Calculated properties

Task: estimate the PW91 result for a sheet of SnGeBi4Se8.
Answer: CBM effective mass 0.12 m_0

Q: What does DFT (PBE) give for ZrPbO$_3$ (space group Amm2, #38) (uniaxial strain ε = +1% along [010])?
A: The CBM effective mass is 0.36 m_0.

Q: What does DFT (PBEsol) give for ordered Ba$_{0.5}$Sr$_{0.5}$ZrO$_3$ (space group Fm$\bar{3}$m, #225) (16 GPa)?
A: The CBM effective mass is 0.45 m_0.

Q: What does PBE+U give for K2TaVO6 (space group Amm2)?
A: The CBM effective mass is 0.77 m_0.

Q: What does DFT (PBE) give for FePb$_2$H$_6$ (space group Fm$\bar{3}$m, #225)?
A: The CBM effective mass is 0.68 m_0.

Task: estimate the optB88-vdW result for Hf3ZrO8 (space group Cmmm) (at 10 GPa).
Answer: CBM effective mass 0.95 m_0

Q: What does WC give for HfSiC$_2$ (space group P6$_3$mc, #186)?
A: The CBM effective mass is 0.31 m_0.

Task: estimate the r²SCAN+rVV10 result for monoclinic HfO$_2$ (space group P2$_1$/c, #14).
Answer: CBM effective mass 1.37 m_0

Task: estimate the DFT (PBEsol) result for SnO$_2$ (space group P6$_2$22, #180).
Answer: CBM effective mass 0.36 m_0
Measurements on SnO2 (P42/mnm) find an electron mass of 0.3 m_e (density-of-states).

Task: estimate the DFT (PBE) result for ordered Na$_2$Se$_{0.25}$S$_{0.75}$ (space group Pm$\bar{3}$m, #221).
Answer: CBM effective mass 0.27 m_0

Q: What does DFT (PBEsol) give for ordered Si$_{0.5}$Ge$_{2.5}$N$_4$ (space group Pm, #6) (ε$_{biax}$ = -1.5% in the (001) plane)?
A: The CBM effective mass is 0.30 m_0.

Q: What does r2SCAN meta-GGA give for Ga$_3$BP$_4$ (space group R3m, #160)?
A: The CBM effective mass is 0.24 m_0.

Q: What does LAK give for Ag$_2$BaGeS$_4$ (space group I$\bar{4}$2m, #121) (ε$_{biax}$ = +1% in the (001) plane)?
A: The CBM effective mass is 0.25 m_0.

Q: What does DFT (PBE) give for SnTiPbSrO$_6$ (space group P4mm, #99) (constrained to the BaSrTiSnO$_6$ lattice) (remark: doubtful)?
A: The CBM effective mass is 0.75 m_0.

Task: estimate the DFT (PBEsol) result for cubic K$_2$TeBr$_6$.
Answer: CBM effective mass 0.34 m_0

Q: What does DFT (PBEsol) give for B-Nb$_2$O$_5$ (space group C2/c, #15) (+2% axial strain along [010] at fixed cross-section)?
A: The CBM effective mass is 1.07 m_0.
Experiment gives unstrained Nb2O5 (phase not stated) an electron mass of 3 m_e (density-of-states).

Task: estimate the r²SCAN+rVV10 result for Sn$_3$ZnO$_4$ (space group P4mm, #99) (remark: doubtful).
Answer: CBM effective mass 0.54 m_0

Q: What does DFT (PBEsol) give for HfPbO$_3$ (space group Pm$\bar{3}$m, #221) (constrained to the PbTiO$_3$ lattice)?
A: The CBM effective mass is 0.24 m_0.

Q: What does rev-vdW-DF2 give for AlLiO$_2$ (space group P4mm, #99) (constrained to the LiGaO$_2$ lattice)?
A: The CBM effective mass is 0.35 m_0.

Q: What does DFT (PBE) give for LiSbF4 (space group R-3m) (remark: doubtful)?
A: The CBM effective mass is 1.40 m_0.

Q: What does MS2 give for ordered Ga$_{0.125}$Al$_{0.875}$As$_{0.5}$Sb$_{0.5}$ (space group Cm, #8) (ε$_{biax}$ = +1.5% in the (100) plane)?
A: The CBM effective mass is 0.15 m_0.

Q: What does WC give for an ultrathin sheet of CdI$_2$ (in-plane ε$_{xx}$ = ε$_{yy}$ = +1%)?
A: The CBM effective mass is 0.48 m_0.

Q: What does WC give for Na2HgO2 (space group I4/mmm) (+2.4% biaxial strain in the (001) plane, other dimensions held)?
A: The CBM effective mass is 0.55 m_0.

Task: estimate the non-SCC DFTB+LJ (tight binding) result for h-BN (space group P6$_3$/mmc, #194) (+2% (0001) biaxial strain, out-of-plane dimension fixed).
Answer: CBM effective mass 0.61 m_0

Q: What does DFT (PBE) give for pyrargyrite (Ag$_3$SbS$_3$) (0.5 GPa)?
A: The CBM effective mass is 0.43 m_0.

Q: What does r²SCAN+rVV10 give for TlGaS2 (space group P-6m2)?
A: The CBM effective mass is 0.13 m_0.

Task: estimate the PBEsol+U result for TiSiO$_4$ (space group I4$_1$md, #109) (constrained to the GeSiO$_4$ lattice).
Answer: CBM effective mass 2.17 m_0

Q: What does DFT-LDA give for ordered SrHf$_{0.5}$Ti$_{0.5}$O$_3$ (space group Amm2, #38) (ε$_{biax}$ = -0.75% in the (001) plane)?
A: The CBM effective mass is 1.79 m_0.

Q: What does DFT (PBE) give for ordered KTa$_{0.5}$Nb$_{0.5}$O$_3$ (space group R3m, #160)?
A: The CBM effective mass is 0.42 m_0.

Q: What does DFT (PBE) give for W$_2$GaCuO$_8$ (space group P2, #3) (ε$_{biax}$ = -3% in the (001) plane)?
A: The CBM effective mass is 1.26 m_0.

Q: What does DFT (PBEsol) give for tetragonal WO$_3$ (space group P4/ncc, #130) (ε$_{biax}$ = +1.2% in the (001) plane) (remark: doubtful)?
A: The CBM effective mass is 0.25 m_0.
As measured, unstrained WO3 (P21/c) has an electron mass of 0.9 m_e (298 K, approximate value).

Task: estimate the DFT (PBE) result for TaY$_2$NO$_8$ (space group Cm, #8).
Answer: CBM effective mass 1.72 m_0